| Compound | Symmetry | Method | Result |
|---|---|---|---|
| ZrMoZn4 | F-43m, No. 216 | r²SCAN | per-atom electron population of the occupied Zr(4d) states 3.6; centre of gravity of the occupied Zr 4d states with respect to the Fermi energy -1.56 eV; per-atom electron population of the occupied Mo(4d) states 5.8; centre of gravity of the occupied Mo 4d states with respect to the Fermi energy -1.18 eV; per-atom electron population of the occupied Zn(3d) states 9.9; centre of gravity of the occupied Zn 3d states with respect to the Fermi energy -7.33 eV |
| Y3RhIn3Ge2 | P-62m, No. 189 | r²SCAN | per-atom electron population of the occupied In(5p) states 2.1; centre of gravity of the occupied In 5p states with respect to the Fermi energy -3.58 eV; per-atom electron population of the occupied Ge(4s) states 1.3; centre of gravity of the occupied Ge 4s states with respect to the Fermi energy -9.19 eV; per-atom electron population of the occupied Ge(4p) states 3.1; centre of gravity of the occupied Ge 4p states with respect to the Fermi energy -3.11 eV |
| BaAuInSn2 | Imm2, No. 44 | r²SCAN | per-atom electron population of the occupied In(5p) states 2.2; centre of gravity of the occupied In 5p states with respect to the Fermi energy -3.21 eV; per-atom electron population of the occupied Sn(5s) states 1.5; centre of gravity of the occupied Sn 5s states with respect to the Fermi energy -7.30 eV; per-atom electron population of the occupied Sn(5p) states 2.9; centre of gravity of the occupied Sn 5p states with respect to the Fermi energy -2.95 eV |
| Sc12GaAl3 | P4/mmm, No. 123 | r²SCAN | per-atom electron population of the occupied Al(3p) states 2.8; centre of gravity of the occupied Al 3p states with respect to the Fermi energy -1.84 eV |
| YCrO4 | I4_122, No. 98 | r2SCAN+U | per-atom electron population of the occupied Y(4d) states 1.1; occupied Y 4d band center relative to the valence band maximum -4.61 eV; per-atom electron population of the occupied Cr(3d) states 3.9; occupied Cr 3d band center relative to the valence band maximum -4.97 eV; per-atom electron population of the occupied O(2p) states 4.8; occupied O 2p band center relative to the valence band maximum -4.06 eV |
| Li(H2SeO3)(HSeO3) | Pc, No. 7 | r²SCAN | per-atom electron population of the occupied H(1s) states 0.4; occupied H 1s band center relative to the valence band maximum -6.92 eV; per-atom electron population of the occupied Se(4p) states 2.2; occupied Se 4p band center relative to the valence band maximum -4.71 eV; per-atom electron population of the occupied O(2p) states 4.9; occupied O 2p band center relative to the valence band maximum -2.93 eV |
| MnNi2CuN | P4/mmm, No. 123 | r²SCAN | per-atom electron population of the occupied Mn(3d) states 5.5; centre of gravity of the occupied Mn 3d states with respect to the Fermi energy -3.17 eV; per-atom electron population of the occupied Ni(3d) states 8.8; centre of gravity of the occupied Ni 3d states with respect to the Fermi energy -1.89 eV; per-atom electron population of the occupied Cu(3d) states 9.8; centre of gravity of the occupied Cu 3d states with respect to the Fermi energy -2.73 eV |
| LaSc2Fe | P4/mmm | r²SCAN | per-atom electron population of the occupied Fe(3d) states 6.9; centre of gravity of the occupied Fe 3d states with respect to the Fermi energy -1.89 eV |
| LaCoGeSi | P21/m | r²SCAN | per-atom electron population of the occupied Ge(4s) states 1.4; centre of gravity of the occupied Ge 4s states with respect to the Fermi energy -8.57 eV; per-atom electron population of the occupied Ge(4p) states 2.8; centre of gravity of the occupied Ge 4p states with respect to the Fermi energy -2.81 eV; per-atom electron population of the occupied Si(3p) states 2.9; centre of gravity of the occupied Si 3p states with respect to the Fermi energy -3.63 eV |
| NaCaHCl2 | P4/nmm | r²SCAN | per-atom electron population of the occupied H(1s) states 1.7; occupied H 1s band center relative to the valence band maximum -0.91 eV; per-atom electron population of the occupied Cl(3p) states 5.8; occupied Cl 3p band center relative to the valence band maximum -1.91 eV |
| BaUI6 | Cc, No. 9 | r2SCAN+rVV10 | per-atom electron population of the occupied Ba(5p) states 6.0; occupied Ba 5p band center relative to the valence band maximum -13.05 eV; per-atom electron population of the occupied U(6d) states 2.4; per-atom electron population of the occupied U(5f) states 2.9; occupied U 5f band center relative to the valence band maximum -0.58 eV; per-atom electron population of the occupied I(5p) states 5.3 |
| CoCrN2 | R3m, No. 160 | r²SCAN | per-atom electron population of the occupied Co(3d) states 7.4; centre of gravity of the occupied Co 3d states with respect to the Fermi energy -2.56 eV; per-atom electron population of the occupied Cr(3d) states 4.4; centre of gravity of the occupied Cr 3d states with respect to the Fermi energy -3.07 eV; per-atom electron population of the occupied N(2p) states 4.2; centre of gravity of the occupied N 2p states with respect to the Fermi energy -5.04 eV |
| Rb2KGaBr4 | P2/m, No. 10 | r2SCAN+rVV10 | per-atom electron population of the occupied Rb(4p) states 6.0; occupied Rb 4p band center relative to the valence band maximum -9.79 eV; per-atom electron population of the occupied K(3p) states 6.0; occupied K 3p band center relative to the valence band maximum -12.37 eV; per-atom electron population of the occupied Ga(4s) states 1.9; occupied Ga 4s band center relative to the valence band maximum -2.76 eV |
| La2RuPdC | P4/mmm, No. 123 | r²SCAN | per-atom electron population of the occupied La(5d) states 1.9; centre of gravity of the occupied La 5d states with respect to the Fermi energy -2.19 eV; per-atom electron population of the occupied La(4f) states 0.2; centre of gravity of the occupied La 4f states with respect to the Fermi energy -1.71 eV; per-atom electron population of the occupied Ru(4d) states 7.1; centre of gravity of the occupied Ru 4d states with respect to the Fermi energy -2.13 eV |
| ErCoIn5 | P4/mmm, No. 123 | r²SCAN | per-atom electron population of the occupied Er(5d) states 2.5; centre of gravity of the occupied Er 5d states with respect to the Fermi energy -2.55 eV; per-atom electron population of the occupied Co(3d) states 8.0; centre of gravity of the occupied Co 3d states with respect to the Fermi energy -1.36 eV; per-atom electron population of the occupied In(5s) states 1.1; centre of gravity of the occupied In 5s states with respect to the Fermi energy -5.93 eV |
| FePdCu | P21/m | r²SCAN | per-atom electron population of the occupied Fe(3d) states 6.6; centre of gravity of the occupied Fe 3d states with respect to the Fermi energy -3.14 eV; per-atom electron population of the occupied Pd(4d) states 9.4; centre of gravity of the occupied Pd 4d states with respect to the Fermi energy -3.45 eV; per-atom electron population of the occupied Cu(3d) states 9.7; centre of gravity of the occupied Cu 3d states with respect to the Fermi energy -2.85 eV |